- Pr$_2$YPt$_2$ in C2/m: DFT (r2SCAN) formation enthalpy -1.04 eV/atom
- InPO$_4$ in I4$_1$/amd: DFT-PBEsol formation enthalpy -2.04 eV/atom
- SrSiF6 in P42/mcm: DFT (r2SCAN) formation enthalpy -3.78 eV/atom
- BaBi2O6 in P-31m: DFT (r2SCAN) theoretical density 6.87 g cm⁻³, formation energy ΔE$_{cp}$ relative to the most competing phases -19 meV/atom, cohesive energy E$_c$ 4.12 eV/atom
- crystal of GaAs with germanium doping of 10^16.4 per cm³, thermally annealed at 350 °C following 550 °C growth at anion share 0 under hydrogen at 10^−3.5 bar: our DFT code (r²SCAN) log10 of the hole concentration in cm⁻³ 16.47, common logarithm of the solubility per cubic centimeter 19.74, dopant supersaturation -0.971 eV
- Zn3AsICl2 in Pm: derived from our DFT code (HSE06), and from the study of doping limits (r²SCAN+rVV10, against HSE06's band edges) energy difference between the n-type and p-type doping limits 1.83 eV
- beta-SrBr$_2$ in Fm$\bar{3}$m: r²SCAN+rVV10 calculated bandgap 4.78 eV
- Na2ZrI6 in R-3, Te on I's site: the study of a defect (r²SCAN+rVV10, against HSE06's band edges) classical capture barrier height in the configuration coordinate diagram 0.19 eV, formation energy of the defect with the Fermi level at mid-gap, under growth conditions that favour it 1.59 eV, peak emission energy E$_{em}$ 0.71 eV
- Cs$_2$SeBr$_6$ in Fm$\bar{3}$m: hybrid DFT (HSE06) calculated minimum direct band gap 2.76 eV
- RaRh$_4$Ge$_3$ in P4/mmm: DFT (r2SCAN) average volume per atom 19.6 Å3/atom
- CaPd$_6$Cd in Pmma: DFT (r2SCAN) theoretical density 9.97 g cm⁻³, formation energy ΔE$_{cp}$ relative to the most competing phases 45 meV/atom, cohesive energy E$_c$ 3.86 eV/atom, D(E$_F$) 0.89 per eV per atom
- Al$_3$InP$_4$ with a thickness of 0.7 µm and a doping concentration of 1 × 10¹⁵ cm⁻³: VASP (mBJ) breakdown voltage 53.2 V, impact-ionization threshold energy of electrons E$_{th}$,e 3.56 eV
- BaPoO$_3$ in Pnma: DFT (r2SCAN) calculated bandgap 3.80 eV
- LiInSe2 in Pna21: DFT (r2SCAN) theoretical density 4.39 g cm⁻³, formation energy ΔE$_{cp}$ relative to the most competing phases -72 meV/atom, cohesive energy E$_c$ 3.31 eV/atom [measured: density 4.47 g/cm³ (orthorhombic)]
- NaCuNb2S4 in R-3m: BEEF-vdW average volume per atom 18.3 Å3/atom
- hydrogen on the Si(111) surface strained by −1%: VASP (PBE) grafting energy E$_{graft}$ 0.000 eV per site, IP 4.54 eV, electron affinity (E$_{vac}$ − E$_C$) 4.06 eV
- CsSiBr$_3$ in P2$_1$/m: r²SCAN+rVV10 formation enthalpy -1.13 eV/atom
- Zr$_2$Ti$_5$N$_8$ in P$\bar{1}$, helium interstitial: DFT (r2SCAN) single-atom helium binding energy in the host -0.89 eV, ΔV$_{rel}$(He_i) 1.9 Å3, change in total magnetization of the cell upon insertion of one He atom 0.00 Bohr magnetons
- YbCuBi in P6$_3$mc: r²SCAN+rVV10 theoretical density 10.92 g cm⁻³, formation energy ΔE$_{cp}$ relative to the most competing phases 58 meV/atom, cohesive energy E$_c$ 3.54 eV/atom, D(E$_F$) 0.20 per eV per atom
- K$_4$Mo$_3$O$_{10}$(OH)$_2$ in P1: DFT (r2SCAN) magnetization M 0.00 μ_B/atom
- ordered NiSn$_{0.25}$Ge$_{0.75}$ in Pmn2$_1$: DFT (r2SCAN) average volume per atom 14.1 Å3/atom
- F-Si(O)-O-Si-H dimer structure at +1% strain: DFT-PBE sum of the strain and steric energies 0.52 eV per dimer, ionization energy E$_I$ 5.79 eV
- B2 VMn(211) surface: DFT (r2SCAN) surface energy 2.45 J m⁻²
- Si$_4$BC$_4$P(01$\bar{1}$3) surface in P3m1: DFT (r2SCAN) (remark: may be polar) surface energy 3.04 J m⁻²